DFT results

crystal	space group	method	result
Cs2NaIrF6	R-3m	r2SCAN	field gradient Vzz (Na) -0.011 ×10²¹ V/m²; quadrupole coupling size (Na) 0.029 MHz; highest NQR line (Na) 0.014 MHz
SrPt4Ge12	Im-3	r2SCAN	field gradient Vzz (Pt) 5.24 ×10²¹ V/m²; field gradient's asymmetry (Pt) 0.00